DFT results

crystal	symmetry	system	theory	result
Sb₂TeSe₂	#166	-	AMSET without the carriers' screening of phonons (r²SCAN's bands fitted to HSE06's, with spin-orbit coupling)	thermoelectric power from AMSET for 10¹⁹ electrons/cm³ at 600 K -257 μV/K; electron POP scattering rate at 600 K (undoped crystal) 66.5 per ps; POP share of the total electron scattering rate at 600 K (pure crystal) 90 %; electron conductivity σ_n at 600 K (10¹⁹ electrons/cm³, AMSET) 195 S/cm
CuZnGaSe₃	#8	temperature: 600, bands: hse06, carriers: electrons, doping: 19	AMSET without the carriers' screening of phonons (r²SCAN's bands fitted to HSE06's, with spin-orbit coupling)	thermoelectric power from AMSET for 10¹⁹ electrons/cm³ at 600 K -151 μV/K; (S²σ)_max (n-type, T = 600 K, AMSET) 6.6 μW/(cm K²); AMSET-calculated best-axis power factor (PF) at 600 K, maximized over electron concentration 7.7 μW/(cm K²); AMSET n-type PF_best/PF_worst at 600 K and the optimal doping for the best axis 1.4; maximum figure of merit zT under electron doping at 600 K using an assumed lattice thermal conductivity 0.32
Al₂Te₂Se	#9	temperature: 600, bands: hse06, carriers: electrons, doping: 19	AMSET without the carriers' screening of phonons (r²SCAN's bands fitted to HSE06's, with spin-orbit coupling)	thermoelectric power from AMSET for 10¹⁹ electrons/cm³ at 600 K -504 μV/K; (S²σ)_max (n-type, T = 600 K, AMSET) 29.3 μW/(cm K²); AMSET-calculated best-axis power factor (PF) at 600 K, maximized over electron concentration 41.6 μW/(cm K²); AMSET n-type PF_best/PF_worst at 600 K and the optimal doping for the best axis 3.5; maximum figure of merit zT under electron doping at 600 K using an assumed lattice thermal conductivity 1.06
Cu₂HgSiTe₃S	#8	-	AMSET without the carriers' screening of phonons (r²SCAN's bands fitted to HSE06's, with spin-orbit coupling)	thermoelectric power from AMSET for 10¹⁹ electrons/cm³ at 600 K -240 μV/K; electron POP scattering rate at 600 K (undoped crystal) 58.5 per ps; POP share of the total electron scattering rate at 600 K (pure crystal) 90 %; electron conductivity σ_n at 600 K (10¹⁹ electrons/cm³, AMSET) 165 S/cm
Rb2HgSnTe4	I-42m	temperature: 600, bands: hse06, carriers: electrons, doping: 19	AMSET without the carriers' screening of phonons (r²SCAN's bands fitted to HSE06's, with spin-orbit coupling)	thermoelectric power from AMSET for 10¹⁹ electrons/cm³ at 600 K -248 μV/K; (S²σ)_max (n-type, T = 600 K, AMSET) 3.2 μW/(cm K²); AMSET-calculated best-axis power factor (PF) at 600 K, maximized over electron concentration 3.3 μW/(cm K²); AMSET n-type PF_best/PF_worst at 600 K and the optimal doping for the best axis 1.0; maximum figure of merit zT under electron doping at 600 K using an assumed lattice thermal conductivity 0.17
Sc₃InS₆	#141	temperature: 600, bands: hse06, carriers: electrons, doping: 19	AMSET without the carriers' screening of phonons (r²SCAN's bands fitted to HSE06's, with spin-orbit coupling)	thermoelectric power from AMSET for 10¹⁹ electrons/cm³ at 600 K -258 μV/K; (S²σ)_max (n-type, T = 600 K, AMSET) 3.2 μW/(cm K²); AMSET-calculated best-axis power factor (PF) at 600 K, maximized over electron concentration 3.9 μW/(cm K²); AMSET n-type PF_best/PF_worst at 600 K and the optimal doping for the best axis 2.1; maximum figure of merit zT under electron doping at 600 K using an assumed lattice thermal conductivity 0.16
Mg2CdS3	Cmc21	temperature: 600, bands: hse06, carriers: electrons, doping: 19	AMSET without the carriers' screening of phonons (r²SCAN's bands fitted to HSE06's, with spin-orbit coupling)	thermoelectric power from AMSET for 10¹⁹ electrons/cm³ at 600 K -217 μV/K; (S²σ)_max (n-type, T = 600 K, AMSET) 2.8 μW/(cm K²); AMSET-calculated best-axis power factor (PF) at 600 K, maximized over electron concentration 2.9 μW/(cm K²); AMSET n-type PF_best/PF_worst at 600 K and the optimal doping for the best axis 1.1; maximum figure of merit zT under electron doping at 600 K using an assumed lattice thermal conductivity 0.14
CdInSbTe	#160	-	AMSET without the carriers' screening of phonons (r²SCAN's bands fitted to HSE06's, with spin-orbit coupling)	thermoelectric power from AMSET for 10¹⁹ electrons/cm³ at 600 K -82 μV/K; electron POP scattering rate at 600 K (undoped crystal) 19.0 per ps; POP share of the total electron scattering rate at 600 K (pure crystal) 93 %
BiIrTe	P213	-	AMSET without the carriers' screening of phonons (r²SCAN's bands fitted to HSE06's, with spin-orbit coupling)	thermoelectric power from AMSET for 10¹⁹ electrons/cm³ at 600 K -491 μV/K; electron POP scattering rate at 600 K (undoped crystal) 31.3 per ps; POP share of the total electron scattering rate at 600 K (pure crystal) 87 %; electron conductivity σ_n at 600 K (10¹⁹ electrons/cm³, AMSET) 86 S/cm
CdZn₄Te₅	#82	temperature: 600, bands: hse06, carriers: electrons, doping: 19	AMSET without the carriers' screening of phonons (r²SCAN's bands fitted to HSE06's, with spin-orbit coupling)	thermoelectric power from AMSET for 10¹⁹ electrons/cm³ at 600 K -136 μV/K; (S²σ)_max (n-type, T = 600 K, AMSET) 5.2 μW/(cm K²); AMSET-calculated best-axis power factor (PF) at 600 K, maximized over electron concentration 5.2 μW/(cm K²); AMSET n-type PF_best/PF_worst at 600 K and the optimal doping for the best axis 1.0; maximum figure of merit zT under electron doping at 600 K using an assumed lattice thermal conductivity 0.26
Al2SnTe	I-42d	-	AMSET without the carriers' screening of phonons (r²SCAN's bands fitted to HSE06's, with spin-orbit coupling)	thermoelectric power from AMSET for 10¹⁹ electrons/cm³ at 600 K -442 μV/K; electron POP scattering rate at 600 K (undoped crystal) 30.0 per ps; POP share of the total electron scattering rate at 600 K (pure crystal) 73 %; electron conductivity σ_n at 600 K (10¹⁹ electrons/cm³, AMSET) 127 S/cm
Ga₂SiS	#122	temperature: 600, carriers: electrons, doping: 19	AMSET, without screening, in r²SCAN with spin-orbit coupling	thermoelectric power from AMSET for 10¹⁹ electrons/cm³ at 600 K -408 μV/K
SnGe2Si	I-42d	-	AMSET without the carriers' screening of phonons (r²SCAN's bands fitted to HSE06's, with spin-orbit coupling)	thermoelectric power from AMSET for 10¹⁹ electrons/cm³ at 600 K -387 μV/K; electron POP scattering rate at 600 K (undoped crystal) 4.0 per ps
SrPdTeO₆	#163	temperature: 600, bands: hse06, carriers: electrons, doping: 19	AMSET without the carriers' screening of phonons (r²SCAN's bands fitted to HSE06's, with spin-orbit coupling)	thermoelectric power from AMSET for 10¹⁹ electrons/cm³ at 600 K -592 μV/K; (S²σ)_max (n-type, T = 600 K, AMSET) 2.7 μW/(cm K²); AMSET-calculated best-axis power factor (PF) at 600 K, maximized over electron concentration 4.0 μW/(cm K²); AMSET n-type PF_best/PF_worst at 600 K and the optimal doping for the best axis 17.8; maximum figure of merit zT under electron doping at 600 K using an assumed lattice thermal conductivity 0.16
BeZnGe2As4	I-4	-	AMSET without the carriers' screening of phonons (r²SCAN's bands fitted to HSE06's, with spin-orbit coupling)	thermoelectric power from AMSET for 10¹⁹ electrons/cm³ at 600 K -302 μV/K; electron POP scattering rate at 600 K (undoped crystal) 15.3 per ps; POP share of the total electron scattering rate at 600 K (pure crystal) 83 %; electron conductivity σ_n at 600 K (10¹⁹ electrons/cm³, AMSET) 291 S/cm
AsSe₂	#4	-	AMSET without the carriers' screening of phonons (r²SCAN's bands fitted to HSE06's, with spin-orbit coupling)	thermoelectric power from AMSET for 10¹⁹ electrons/cm³ at 600 K -366 μV/K; electron POP scattering rate at 600 K (undoped crystal) 110.3 per ps; POP share of the total electron scattering rate at 600 K (pure crystal) 90 %
sodium zinc orthosilicate	#7	temperature: 600, bands: hse06, carriers: electrons, doping: 19	AMSET without the carriers' screening of phonons (r²SCAN's bands fitted to HSE06's, with spin-orbit coupling)	thermoelectric power from AMSET for 10¹⁹ electrons/cm³ at 600 K -259 μV/K; (S²σ)_max (n-type, T = 600 K, AMSET) 1.5 μW/(cm K²); AMSET-calculated best-axis power factor (PF) at 600 K, maximized over electron concentration 1.5 μW/(cm K²); AMSET n-type PF_best/PF_worst at 600 K and the optimal doping for the best axis 1.0; maximum figure of merit zT under electron doping at 600 K using an assumed lattice thermal conductivity 0.08
Mg₃HgTe₄	#121	temperature: 600, bands: hse06, carriers: electrons, doping: 19	AMSET without the carriers' screening of phonons (r²SCAN's bands fitted to HSE06's, with spin-orbit coupling)	thermoelectric power from AMSET for 10¹⁹ electrons/cm³ at 600 K -189 μV/K; (S²σ)_max (n-type, T = 600 K, AMSET) 3.1 μW/(cm K²); AMSET-calculated best-axis power factor (PF) at 600 K, maximized over electron concentration 3.9 μW/(cm K²); AMSET n-type PF_best/PF_worst at 600 K and the optimal doping for the best axis 2.3; maximum figure of merit zT under electron doping at 600 K using an assumed lattice thermal conductivity 0.16
Mg₃CdTe₄	#115	temperature: 600, bands: hse06, carriers: electrons, doping: 19	AMSET (r²SCAN's bands fitted to HSE06's, with spin-orbit coupling)	thermoelectric power from AMSET for 10¹⁹ electrons/cm³ at 600 K -180 μV/K
Ga₄GeSb₂Se	#121	-	AMSET without the carriers' screening of phonons (r²SCAN's bands fitted to HSE06's, with spin-orbit coupling)	thermoelectric power from AMSET for 10¹⁹ electrons/cm³ at 600 K -203 μV/K; electron POP scattering rate at 600 K (undoped crystal) 15.6 per ps
cubic magnesium germanide	-	-	AMSET without the carriers' screening of phonons (r²SCAN's bands fitted to HSE06's, with spin-orbit coupling)	thermoelectric power from AMSET for 10¹⁹ electrons/cm³ at 600 K -310 μV/K; electron POP scattering rate at 600 K (undoped crystal) 53.4 per ps; POP share of the total electron scattering rate at 600 K (pure crystal) 92 %; electron conductivity σ_n at 600 K (10¹⁹ electrons/cm³, AMSET) 143 S/cm